Simulation summary

We ran PW6B95-D3(BJ)//ωB97X-D3(BJ) on gas-phase H<sub>2</sub> activation by Ir(acac) leading to the oxidative addition product IrH<sub>2</sub>(acac) (acac: acetylacetonate) (remark: the same calculation in ωB97M-V missed its lab check on transition metals' reaction enthalpies) and found that its reaction enthalpy at 298 K is -179.4 kJ/mol.
We ran PBE0-D3(BJ) on the gas-phase reaction Sb(SiMe3)3 + NH3 → Sb(SiMe3)2(NH2) + SiHMe3 (remark: not checked against measurements) and found that its reaction enthalpy at 298 K is 91.0 kJ/mol and its reaction entropy at 298 K and 1 bar is 44 J/(mol K).
We ran PBE0-D3(BJ) on the gas-phase reaction BMe2(NEt2) → BMe2(NHEt) + C2H4 (remark: not checked against measurements) and found that its reaction enthalpy at 298 K is 84.3 kJ/mol and its reaction entropy at 298 K and 1 bar is 173 J/(mol K).
When the protolytic elimination of HBr from BBr<sub>3</sub> + HCl to form BBr<sub>2</sub>Cl in the gas phase is calculated with r2SCAN-D4//ωB97X-D3(BJ), the reaction enthalpy at 298 K is -11.6 kJ/mol.
We ran ωB97M(2)//PBE0-D3(BJ) on the gas-phase reaction As(NHtBu)3 → As(NH2)(NHtBu)2 + Me2C=CH2 (remark: not checked against measurements) and found that its reaction enthalpy at 298 K is 72.1 kJ/mol.
We ran r2SCAN-D4//PBE0-D3(BJ) on the gas-phase reaction BCl2(NHiPr) → BCl2(NH2) + propene (remark: not checked against measurements) and found that its reaction enthalpy at 298 K is 76.5 kJ/mol.
When the bimolecular gas-phase insertion step SiH<sub>2</sub> + Nb(CH<sub>3</sub>)<sub>3</sub>Cl<sub>2</sub> → Nb(SiH<sub>2</sub>CH<sub>3</sub>)(CH<sub>3</sub>)<sub>2</sub>Cl<sub>2</sub> is calculated with PBE0-D3(BJ)//ωB97X-D3(BJ) (remark: the same calculation in ωB97M-V missed its lab check on transition metals' reaction enthalpies), the reaction enthalpy at 298 K is -257.7 kJ/mol.
We ran ωB97M-V//PBE0-D3(BJ) on the gas-phase reaction Nb(OiPr)5 + NH3 → Nb(NH2)(OiPr)4 + iPrOH (remark: not checked against measurements) and found that its reaction enthalpy at 298 K is 51.2 kJ/mol, its Gibbs energy of reaction at 298 K and 1 bar is 42 kJ/mol, its Gibbs energy of reaction at 500 K and 1 bar is 33 kJ/mol and its Gibbs energy of reaction at 700 K and 1 bar is 24 kJ/mol.
When the protolytic cleavage of a ligand from TiCl4 by (CH3)2NNH2 yielding Ti(CH3N(CH3)NH)Cl3 and HCl in the gas phase is calculated with PW6B95-D3(BJ)//ωB97X-D3(BJ) (remark: the same calculation in ωB97M-V missed its lab check on transition metals' reaction enthalpies), the reaction enthalpy at 298 K is -9.6 kJ/mol.
When the gas-phase reaction RhBr3 + NH3 → RhBr2(NH2) + HBr is calculated with ωB97M-V//PBE0-D3(BJ) (remark: not checked against measurements; a ground state's spin is unsure), the reaction enthalpy at 298 K is 40.4 kJ/mol, the Gibbs energy of reaction at 298 K and 1 bar is 41 kJ/mol, the Gibbs energy of reaction at 500 K and 1 bar is 40 kJ/mol and the Gibbs energy of reaction at 700 K and 1 bar is 38 kJ/mol.
When the ligand redistribution MoO<sub>2</sub>Cl<sub>2</sub>(g) + AlH(CH<sub>3</sub>)<sub>2</sub>(g) → MoH(O)<sub>2</sub>Cl(g) + Al(CH<sub>3</sub>)<sub>2</sub>Cl(g) is calculated with PBE0-D3(BJ)//ωB97X-D3(BJ) (remark: not checked against measurements), the reaction enthalpy at 298 K is -41.6 kJ/mol.
When the gas-phase silylation Cu(Me-amd) + SiH4 → Cu(SiH3) + HMe-amd (HMe-amd: N,N'-dimethylacetamidine, Me-amd: N,N'-dimethylacetamidinate) is calculated with CCSD(T)//ωB97X-D3(BJ) (remark: not checked against measurements), the reaction enthalpy at 298 K is 5.1 kJ/mol.
We ran r2SCAN-D4//PBE0-D3(BJ) on the gas-phase reaction Bi(NEtMe)3 + NH3 → Bi(NH2)(NEtMe)2 + HNEtMe (remark: not checked against measurements) and found that its reaction enthalpy at 298 K is 3.5 kJ/mol.
We ran r2SCAN-D4//PBE0-D3(BJ) on the gas-phase reaction Ge(NEtMe)4 → Ge(NHMe)(NEtMe)3 + C2H4 (remark: not checked against measurements) and found that its reaction enthalpy at 298 K is 87.2 kJ/mol.
When the gas-phase reaction BCl2(OiPr) → BCl2(OH) + propene is calculated with ωB97M(2)//PBE0-D3(BJ) (remark: not checked against measurements), the reaction enthalpy at 298 K is 72.2 kJ/mol.
We ran r2SCAN-D4//PBE0-D3(BJ) on the gas-phase reaction Pd(acac)2 + H2 → PdH(acac) + Hacac (acac: acetylacetonato) (remark: not checked against measurements) and found that its reaction enthalpy at 298 K is 162.9 kJ/mol.
We ran CCSD(T)//PBE0-D3(BJ) on the gas-phase reaction TiCp(NMe2)3 → TiCpH(NMe2)2 + MeN=CH2 (remark: not checked against measurements) and found that its reaction enthalpy at 298 K is 171.7 kJ/mol.
We ran CCSD(T)//PBE0-D3(BJ) on the gas-phase reaction Y(nPr)3 → YH(nPr)2 + propene (remark: not checked against measurements) and found that its reaction enthalpy at 298 K is 103.2 kJ/mol.
When the gas-phase reaction iPr-dad → CH3CH(CH3)NCHCHNCHCH3 + CH3 (iPr-dad: 1,4-diisopropyl-1,4-diazabutadiene) is calculated with ωB97M(2)//PBE0-D3(BJ), the reaction enthalpy at 298 K is 304.6 kJ/mol.
We ran PBE0-D3(BJ) on the gas-phase reaction HCOOH → COOH + H (remark: not checked against measurements) and found that its reaction enthalpy at 298 K is 398.0 kJ/mol and its reaction entropy at 298 K and 1 bar is 118 J/(mol K).
When the protolytic elimination of HF from MoF<sub>5</sub> + HI to form MoF<sub>4</sub>I in the gas phase is calculated with CCSD(T)//ωB97X-D3(BJ) (remark: the same calculation in ωB97M-V missed its lab check on transition metals' reaction enthalpies), the reaction enthalpy at 298 K is -19.6 kJ/mol.
When the gas-phase reaction Hf(CH3)2Cp2 → Hf(CH3)Cp2 + CH3 is calculated with ωB97M(2)//PBE0-D3(BJ) (remark: not checked against measurements), the reaction enthalpy at 298 K is 290.3 kJ/mol.
When the gas-phase reaction cyclo[CH(CH2CH3)CH2CH2CH2CH2CH2] → cyclo[C(CHCH3)CH2CH2CH2CH2CH2] + H2 is calculated with ωB97M(2)//PBE0-D3(BJ) (remark: not checked against measurements), the reaction enthalpy at 298 K is 120.3 kJ/mol.
When the gas-phase reaction Si(CH3)3(N(C(CH3)(NCH(CH3)2))(CH(CH3)2)) → CH3CH(CH3)NC(CH3)NC(CH3)CH3 + SiH(CH3)3 is calculated with ωB97M(2)//PBE0-D3(BJ) (remark: not checked against measurements), the reaction enthalpy at 298 K is 126.0 kJ/mol.